{"compound": "CaZn", "space_group": "Pnma", "method": "HSE06 hybrid DFT", "electronic density of states near the Fermi level (within about 0.2 eV) [states/eV per atom]": 0.576}
{"compound": "CrO", "space_group": "P42/mmc", "method": "DFT (PBEsol)", "cell volume per atom [Å³/atom]": 10.8}
{"compound": "Y4S3O4", "space_group": "Amm2", "method": "DFT-LDA", "calculated E_g^dir [eV]": 2.006}
{"compound": "In2Te", "space_group": "Fmm2", "method": "PBEsol+D3(BJ)", "electronic density of states near the Fermi level (within about 0.2 eV) [states/eV per atom]": 0.321, "average Fermi velocity [10⁵ m/s]": 6.800}
{"compound": "PdPt2NiGe2", "space_group": "P3m1", "method": "N12", "cell volume per atom [Å³/atom]": 14.5}
{"compound": "Sr2Bi2O7", "space_group": "C2/m", "method": "MS2", "remark": "doubtful: it includes the strain energy of another functional's geometry", "ΔE_f [eV atom⁻¹]": -1.62}
{"compound": "Sc2Cu2S5", "space_group": "P42/m", "method": "HSEsol", "cell volume per atom [Å³/atom]": 17.9}
{"compound": "Zn2AgS4", "space_group": "Fd-3m", "system": "fixed Co2AgS4 cell", "method": "HSE06 hybrid DFT", "electronic density of states near the Fermi level (within about 0.4 eV) [states/eV per atom]": 0.553}
{"compound": "Nb3B4", "space_group": "Immm", "system": "+2% equibiaxial strain in (100)", "method": "LAK", "electronic density of states near the Fermi level (within about 0.2 eV) [states/eV per atom]": 0.292}
{"compound": "KBaP", "space_group": "F-43m", "system": "-1.2% equibiaxial strain in (110)", "method": "DFT-LDA", "E(ε) − E(0) [meV atom⁻¹]": 1.491, "average in-plane stress (σ_xx + σ_yy)/2 (tensile > 0) [GPa]": -0.585}
{"compound": "TaW6Ru", "space_group": "P4/mmm", "method": "SevenNet-0 (machine-learned potential)", "softest optical mode frequency at q = 0 (negative if unstable) [1/cm]": 49.59}
{"compound": "Sr2VS4", "space_group": "I4/mmm", "method": "r2SCAN meta-GGA", "cell volume per atom [Å³/atom]": 22.8}
{"compound": "Hg2Sn2AsSb3", "space_group": "Fmm2", "method": "DFT (PBEsol)", "cell volume per atom [Å³/atom]": 32.8}
{"compound": "stibnite Sb2S3", "space_group": "Pnma", "method": "r2SCAN+D3(BJ)", "ΔE_f [eV atom⁻¹]": -0.38, "observed": "formation enthalpy = -36 kcal/mol (298 K)"}
{"compound": "Nb5Se4", "space_group": "I4/m", "system": "+1.5% [100] uniaxial strain", "method": "PET-OMAD-S (machine-learned potential)", "E(ε) − E(0) [meV atom⁻¹]": 1.318, "stress along the uniaxial loading direction (positive for tension) [GPa]": 1.538}
{"compound": "HfZr3Ni2Ge2Si2", "space_group": "Cm", "system": "5 GPa", "method": "DFT-LDA", "electronic density of states near the Fermi level (within about 0.2 eV) [states/eV per atom]": 0.571}